First-principles data

DFT-PBEsol run on orthorhombic GaAl3P3As [No. 25] (remark: without LO-TO splitting) finished: highest optical phonon frequency at Γ = 453 cm^-1
PET-MAD-S 1.6 (machine-learned potential) run on RhAsTe [Pca21] (remark: without LO-TO splitting) finished: highest optical phonon frequency at Γ = 255 cm^-1
DFT-HSE06 run on tetragonal Sc3MgGa2 [No. 123], on the lattice of Sc3ZnGa2 finished: density of states within about 0.2 eV of the Fermi energy = 0.393 states/eV per atom
vdW-DF-cx run on B7N5P2 [I-4m2] finished: theoretical band gap E_g = 0.79 eV